Computed values

[r2SCAN+rVV10] monoclinic Y₆GaTe₃Se₂ (C2/m): CIELAB lightness L* = 61, a* value = 0.00, colour coordinate b* = 4, C* value in CIELAB color space = 4